First-principles data

* ScInS3 in Cmc21: Boltzmann equation in r2SCAN+rVV10 share of the lattice thermal conductivity that is tunnelling between modes at 300 K by the Boltzmann equation in r2SCAN 2.26 %, ratio of the best direction's lattice thermal conductivity to the worst's at 300 K by the Boltzmann equation in r2SCAN 5.94, lattice thermal conductivity in r2SCAN with dispersion forces at 300 K in the worst direction 1.39 W/(m K), mean width of the phonons, as a share of their frequency, in r2SCAN with dispersion forces at 300 K 1.8 %, mean lattice thermal conductivity at 300 K by the Boltzmann equation in r2SCAN 5.19 W/(m K)
* SrYScTe4 in P2/m, no. 10: Boltzmann equation in the hybrid HSE06 share of the lattice thermal conductivity that is tunnelling between modes at 300 K by the Boltzmann equation in HSE06 4.04 %, ratio of the best direction's lattice thermal conductivity to the worst's at 300 K by the Boltzmann equation in HSE06 1.98, lattice thermal conductivity in its worst direction at 300 K by the Boltzmann equation in HSE06 1.62 W/(m K), mean width of the phonons, as a share of their frequency, at 300 K by the Boltzmann equation in HSE06 1.79 %, mean lattice thermal conductivity at 300 K by the Boltzmann equation in HSE06 2.63 W/(m K), mean lattice thermal conductivity in HSE06 at 300 K in grains of 20 nm 1.36 W/(m K)
* LuBiO3 in R3c: r2SCAN meta-GGA calculated Kane energy of the transition across the least direct gap 1.52 eV
* AgAl8 in P-3m1, no. 164, spin-orbit: if heavy: anisotropic Eliashberg theory in r2SCAN superconducting temperature by anisotropic Eliashberg theory in r2SCAN, with any correction for spin-orbit coupling 0.0 K
* La2FeCrO6 in P21/c: r2SCAN+U, with HSE06's ε∞ static dielectric constant 26.8
* Gd2Au3In5 in Cmc21: r2SCAN meta-GGA density 10.75 g/cm³, energy above competing phases 1 meV/atom, cohesive energy 3.63 eV/atom, states at Fermi level 0.33 per eV per atom
* Ba2NiOsO6 in P-3m1, no. 164: r2SCAN meta-GGA formation energy -2.07 eV per atom
* PbGa2O5 in Cmcm, no. 63: r2SCANh static dielectric constant 43.1
* ErInO3 in P63cm, no. 185: HSE06 hybrid DFT volume 13.7 Å³ per atom
* Cu2HgSiS4 in I-42m, no. 121, temperature: 600, bands: hse06, carriers: holes, doping: 19: strained cells' levels (r2SCAN, without spin-orbit coupling) holes' deformation potential 1.5 eV
* MgCdSn2P4 in I-4, no. 82: derived from AMSET without the carriers' screening of phonons (r2SCAN's bands fitted to HSE06's, with spin-orbit coupling), and from the phonons' Boltzmann equation (r2SCAN+rVV10) peak figure of merit with electrons at 600 K for the lattice scaled from 300 K 0.072
* Cu(IO3)2 in P21: Boltzmann equation in r2SCAN+U+rVV10 share of the lattice thermal conductivity that is tunnelling between modes at 300 K by the Boltzmann equation in r2SCAN+U 16.52 %, mean width of the phonons, as a share of their frequency, in r2SCAN+U with dispersion forces at 300 K 3.07 %
* RhPt3Sb8 in P2/m, no. 10: r2SCAN+rVV10 bulk modulus 118 GPa
* As2Te2Se in R-3m, no. 166: HSE06 hybrid DFT calculated band gap 0.75 eV [experimental value: As2Te2Se (amorphous): optical gap 0.89 eV (optical absorption edge)]
* MoCr3 in Cmcm, (001) surface, no spin: DFT-LDA work function 4.95 eV
* Cu3Ta2O8 in P-1, no. 2: Meep, on r2SCAN with the gap of HSE06 wire-grid extinction ratio at 193 nm 17.5 dB, wire-grid transmittance at 193 nm 32 %